[r2SCAN + T-matrix] 3C-silicon carbide (F-43m, #216), Er dopant on a Si site, charge -1 (remark: not checked against measurements; the defect's scattering is probably a little low; a charged defect's resonance can depend on the cell's size): lowest resonance frequency in phonon scattering from the phase shifts, including broad resonances = 3.3 THz